Calculated properties

FrFe(CO₃)₂ (space group R3̄) / r2SCAN+U shifted to the HSE06 gap / direct absorption edge (α = 1 μm⁻¹): 3.60 eV / theoretical excess of the optical onset over the energy gap: 0.08 eV / direct absorption edge (α = 10 μm⁻¹): 3.72 eV / direct-transition absorption coefficient α(589 nm): 0.00 per μm / photovoltaic efficiency limit of a 0.5 μm film from direct optical transitions: 0.9 %
RbV₂SbO₈ (space group Pnma) / r2SCAN shifted to the HSE06 gap / direct absorption edge (α = 1 μm⁻¹): 4.81 eV / theoretical excess of the optical onset over the energy gap: 0.24 eV / direct absorption edge (α = 10 μm⁻¹): 5.05 eV / direct-transition absorption coefficient α(589 nm): 0.00 per μm / photovoltaic efficiency limit of a 0.5 μm film from direct optical transitions: 0.0 %
LuAlO₃ (space group P6₃/mmc) / r2SCAN shifted to the HSE06 gap / direct absorption edge (α = 1 μm⁻¹): 5.82 eV / theoretical excess of the optical onset over the energy gap: 0.52 eV / direct absorption edge (α = 10 μm⁻¹): 6.94 eV / direct-transition absorption coefficient α(589 nm): 0.00 per μm / photovoltaic efficiency limit of a 0.5 μm film from direct optical transitions: 0.0 %
C₁₆H₁₁BrO₂ (space group P1̄) / r2SCAN+rVV10 shifted to the HSE06 gap / direct absorption edge (α = 1 μm⁻¹): 3.61 eV / theoretical excess of the optical onset over the energy gap: 0.09 eV / direct absorption edge (α = 10 μm⁻¹): 3.73 eV / direct-transition absorption coefficient α(589 nm): 0.00 per μm / photovoltaic efficiency limit of a 0.5 μm film from direct optical transitions: 0.9 %
TiP₂O₇ (space group P2₁/c) / r2SCAN shifted to the HSE06 gap / direct absorption edge (α = 1 μm⁻¹): 4.67 eV / theoretical excess of the optical onset over the energy gap: 0.24 eV / direct absorption edge (α = 10 μm⁻¹): 4.89 eV / direct-transition absorption coefficient α(589 nm): 0.00 per μm / photovoltaic efficiency limit of a 0.5 μm film from direct optical transitions: 0.0 %
BiMgO(PO₄) (space group P2₁/c) / r2SCAN shifted to the HSE06 gap+SOC / direct absorption edge (α = 1 μm⁻¹): 4.89 eV / theoretical excess of the optical onset over the energy gap: 0.11 eV / direct absorption edge (α = 10 μm⁻¹): 5.07 eV / direct-transition absorption coefficient α(589 nm): 0.00 per μm / photovoltaic efficiency limit of a 0.5 μm film from direct optical transitions: 0.0 %
SrCuPdF₆ (space group P312) / r2SCAN shifted to the HSE06 gap / direct absorption edge (α = 1 μm⁻¹): 4.14 eV / theoretical excess of the optical onset over the energy gap: 0.03 eV / direct absorption edge (α = 10 μm⁻¹): 4.72 eV / direct-transition absorption coefficient α(589 nm): 0.00 per μm / photovoltaic efficiency limit of a 0.5 μm film from direct optical transitions: 0.0 %
LiBiTi₂O₆ (space group R3) / r2SCAN shifted to the HSE06 gap+SOC / direct absorption edge (α = 1 μm⁻¹): 3.79 eV / theoretical excess of the optical onset over the energy gap: 0.00 eV / direct absorption edge (α = 10 μm⁻¹): 4.04 eV / direct-transition absorption coefficient α(589 nm): 0.00 per μm / photovoltaic efficiency limit of a 0.5 μm film from direct optical transitions: 0.3 %
CaMnF₅ (space group C2/c) / r2SCAN+U shifted to the HSE06 gap / direct absorption edge (α = 1 μm⁻¹): 4.01 eV / theoretical excess of the optical onset over the energy gap: 0.15 eV / direct absorption edge (α = 10 μm⁻¹): 6.62 eV / direct-transition absorption coefficient α(589 nm): 0.00 per μm / photovoltaic efficiency limit of a 0.5 μm film from direct optical transitions: 0.0 %
CaSiO₃ (space group P2₁/m) / r2SCAN shifted to the HSE06 gap / direct absorption edge (α = 1 μm⁻¹): 6.86 eV / theoretical excess of the optical onset over the energy gap: 0.60 eV / direct absorption edge (α = 10 μm⁻¹): 7.85 eV / direct-transition absorption coefficient α(589 nm): 0.00 per μm / photovoltaic efficiency limit of a 0.5 μm film from direct optical transitions: 0.0 %
Rb2MgBr4 (space group I4/mmm) / r2SCAN+rVV10 shifted to the HSE06 gap / direct absorption edge (α = 1 μm⁻¹): 5.31 eV / theoretical excess of the optical onset over the energy gap: 0.27 eV / direct absorption edge (α = 10 μm⁻¹): 5.94 eV / direct-transition absorption coefficient α(589 nm): 0.00 per μm / photovoltaic efficiency limit of a 0.5 μm film from direct optical transitions: 0.0 %
CdInIO₆ (space group P3̄1c) / r2SCAN shifted to the HSE06 gap / direct absorption edge (α = 1 μm⁻¹): 3.42 eV / theoretical excess of the optical onset over the energy gap: 0.57 eV / direct absorption edge (α = 10 μm⁻¹): 4.58 eV / direct-transition absorption coefficient α(589 nm): 0.00 per μm / photovoltaic efficiency limit of a 0.5 μm film from direct optical transitions: 1.6 %
Na₃La₂YS₆ (space group C2/m) / r2SCAN shifted to the HSE06 gap / direct absorption edge (α = 1 μm⁻¹): 3.86 eV / theoretical excess of the optical onset over the energy gap: 0.50 eV / direct absorption edge (α = 10 μm⁻¹): 3.93 eV / direct-transition absorption coefficient α(589 nm): 0.00 per μm / photovoltaic efficiency limit of a 0.5 μm film from direct optical transitions: 0.3 %
Li2Pd(SO4)2 (space group P-1) / r2SCAN shifted to the HSE06 gap / direct absorption edge (α = 1 μm⁻¹): 4.02 eV / theoretical excess of the optical onset over the energy gap: 0.35 eV / direct absorption edge (α = 10 μm⁻¹): 4.09 eV / direct-transition absorption coefficient α(589 nm): 0.00 per μm / photovoltaic efficiency limit of a 0.5 μm film from direct optical transitions: 0.3 %
TlTaCl₆ (space group C2/c) / r2SCAN+rVV10 shifted to the HSE06 gap / direct absorption edge (α = 1 μm⁻¹): 3.87 eV / theoretical excess of the optical onset over the energy gap: 0.08 eV / direct absorption edge (α = 10 μm⁻¹): 4.06 eV / direct-transition absorption coefficient α(589 nm): 0.00 per μm / photovoltaic efficiency limit of a 0.5 μm film from direct optical transitions: 0.2 %
NaTa(AsO4)2 (space group C2/m) / r2SCAN shifted to the HSE06 gap / direct absorption edge (α = 1 μm⁻¹): 4.76 eV / theoretical excess of the optical onset over the energy gap: 0.78 eV / direct absorption edge (α = 10 μm⁻¹): 5.51 eV / direct-transition absorption coefficient α(589 nm): 0.00 per μm / photovoltaic efficiency limit of a 0.5 μm film from direct optical transitions: 0.0 %
alpha-Bi2O3 (space group P21/c) / r2SCAN shifted to the HSE06 gap / direct absorption edge (α = 1 μm⁻¹): 3.62 eV / theoretical excess of the optical onset over the energy gap: 0.26 eV / direct absorption edge (α = 10 μm⁻¹): 3.85 eV / direct-transition absorption coefficient α(589 nm): 0.00 per μm / photovoltaic efficiency limit of a 0.5 μm film from direct optical transitions: 0.8 %
C₆H₁₅SSb (space group P31c) / r2SCAN+rVV10 shifted to the HSE06 gap / direct absorption edge (α = 1 μm⁻¹): 4.98 eV / theoretical excess of the optical onset over the energy gap: 0.07 eV / direct absorption edge (α = 10 μm⁻¹): 5.09 eV / direct-transition absorption coefficient α(589 nm): 0.00 per μm / photovoltaic efficiency limit of a 0.5 μm film from direct optical transitions: 0.0 %
C₅H₄NI (space group Fdd2) / r2SCAN+rVV10 shifted to the HSE06 gap / direct absorption edge (α = 1 μm⁻¹): 4.67 eV / theoretical excess of the optical onset over the energy gap: 0.06 eV / direct absorption edge (α = 10 μm⁻¹): 4.71 eV / direct-transition absorption coefficient α(589 nm): 0.00 per μm / photovoltaic efficiency limit of a 0.5 μm film from direct optical transitions: 0.0 %
C₁₄H₃₈N₄NiO₁₀ (space group P1̄) / r2SCAN+rVV10 shifted to the HSE06 gap / direct absorption edge (α = 1 μm⁻¹): 5.27 eV / theoretical excess of the optical onset over the energy gap: 2.47 eV / direct absorption edge (α = 10 μm⁻¹): 5.90 eV / direct-transition absorption coefficient α(589 nm): 0.00 per μm / photovoltaic efficiency limit of a 0.5 μm film from direct optical transitions: 0.4 %
K₂PbCrCl₆ (space group P1̄) / r2SCAN+U+rVV10 shifted to the HSE06 gap / direct absorption edge (α = 1 μm⁻¹): 2.94 eV / theoretical excess of the optical onset over the energy gap: 0.16 eV / direct absorption edge (α = 10 μm⁻¹): 4.69 eV / direct-transition absorption coefficient α(589 nm): 0.00 per μm / photovoltaic efficiency limit of a 0.5 μm film from direct optical transitions: 2.2 %
C₁₆H₄F₁₀N₄ (space group P1̄) / r2SCAN+rVV10 shifted to the HSE06 gap / direct absorption edge (α = 1 μm⁻¹): 3.63 eV / theoretical excess of the optical onset over the energy gap: 0.33 eV / direct absorption edge (α = 10 μm⁻¹): 3.98 eV / direct-transition absorption coefficient α(589 nm): 0.00 per μm / photovoltaic efficiency limit of a 0.5 μm film from direct optical transitions: 0.8 %
Rb₂CeMnO₄ (space group P2/m) / r2SCAN+U shifted to the HSE06 gap / direct absorption edge (α = 1 μm⁻¹): 3.04 eV / theoretical excess of the optical onset over the energy gap: 0.13 eV / direct absorption edge (α = 10 μm⁻¹): 4.75 eV / direct-transition absorption coefficient α(589 nm): 0.00 per μm / photovoltaic efficiency limit of a 0.5 μm film from direct optical transitions: 4.3 %
Li₅AlCl₈ (space group Cmmm) / r2SCAN shifted to the HSE06 gap / direct absorption edge (α = 1 μm⁻¹): 6.91 eV / theoretical excess of the optical onset over the energy gap: 0.13 eV / direct absorption edge (α = 10 μm⁻¹): 8.27 eV / direct-transition absorption coefficient α(589 nm): 0.00 per μm / photovoltaic efficiency limit of a 0.5 μm film from direct optical transitions: 0.0 %
Ge₂B₂O₅ (space group P1) / r2SCAN shifted to the HSE06 gap / direct absorption edge (α = 1 μm⁻¹): 4.50 eV / theoretical excess of the optical onset over the energy gap: 0.15 eV / direct absorption edge (α = 10 μm⁻¹): 4.95 eV / direct-transition absorption coefficient α(589 nm): 0.00 per μm / photovoltaic efficiency limit of a 0.5 μm film from direct optical transitions: 0.0 %
C₁₀H₁₈BaN₂O₁₈ (space group C2/m) / r2SCAN+rVV10 shifted to the HSE06 gap / direct absorption edge (α = 1 μm⁻¹): 5.31 eV / theoretical excess of the optical onset over the energy gap: 0.42 eV / direct absorption edge (α = 10 μm⁻¹): 6.11 eV / direct-transition absorption coefficient α(589 nm): 0.00 per μm / photovoltaic efficiency limit of a 0.5 μm film from direct optical transitions: 0.0 %
BaHgMnBr4 (space group P21/m) / r2SCAN+U+rVV10 shifted to the HSE06 gap / direct absorption edge (α = 1 μm⁻¹): 3.91 eV / theoretical excess of the optical onset over the energy gap: 0.10 eV / direct absorption edge (α = 10 μm⁻¹): 4.02 eV / direct-transition absorption coefficient α(589 nm): 0.00 per μm / photovoltaic efficiency limit of a 0.5 μm film from direct optical transitions: 0.1 %
C₁₇H₂₀O₃ (space group P1̄) / r2SCAN+rVV10 shifted to the HSE06 gap / direct absorption edge (α = 1 μm⁻¹): 4.23 eV / theoretical excess of the optical onset over the energy gap: 0.03 eV / direct absorption edge (α = 10 μm⁻¹): 4.83 eV / direct-transition absorption coefficient α(589 nm): 0.00 per μm / photovoltaic efficiency limit of a 0.5 μm film from direct optical transitions: 0.0 %
C11H12O4 (space group P-1) / r2SCAN+rVV10 shifted to the HSE06 gap / direct absorption edge (α = 1 μm⁻¹): 4.30 eV / theoretical excess of the optical onset over the energy gap: 0.06 eV / direct absorption edge (α = 10 μm⁻¹): 4.30 eV / direct-transition absorption coefficient α(589 nm): 0.00 per μm / photovoltaic efficiency limit of a 0.5 μm film from direct optical transitions: 0.0 %
Na9GdSi4S12 (space group C2) / r2SCAN shifted to the HSE06 gap / direct absorption edge (α = 1 μm⁻¹): 4.09 eV / theoretical excess of the optical onset over the energy gap: 0.66 eV / direct absorption edge (α = 10 μm⁻¹): 5.13 eV / direct-transition absorption coefficient α(589 nm): 0.00 per μm / photovoltaic efficiency limit of a 0.5 μm film from direct optical transitions: 0.2 %
SrMgSn(PO4)2 (space group P-1) / r2SCAN shifted to the HSE06 gap / direct absorption edge (α = 1 μm⁻¹): 4.63 eV / theoretical excess of the optical onset over the energy gap: 0.00 eV / direct absorption edge (α = 10 μm⁻¹): 4.65 eV / direct-transition absorption coefficient α(589 nm): 0.00 per μm / photovoltaic efficiency limit of a 0.5 μm film from direct optical transitions: 0.0 %
RaSn₃Br₈ (space group R3̄m) / r2SCAN+rVV10 shifted to the HSE06 gap / direct absorption edge (α = 1 μm⁻¹): 3.20 eV / theoretical excess of the optical onset over the energy gap: 0.54 eV / direct absorption edge (α = 10 μm⁻¹): 3.57 eV / direct-transition absorption coefficient α(589 nm): 0.00 per μm / photovoltaic efficiency limit of a 0.5 μm film from direct optical transitions: 2.7 %